Rh(111)-mediated fragmentation of Al(CH$_3$)* into Al* and CH$_3$*
functional: RPBE//rev-vdW-DF2
activation energy from the adsorbed reactant: 1.38 eV

CH$_2$CHO(a) → CHCHO(a) + H(a) on the W(110) facet
functional: r2SCAN+rVV10//rev-vdW-DF2
remark: the same calculation in rev-vdW-DF2 missed its lab check
activation energy from the adsorbed reactant: 0.43 eV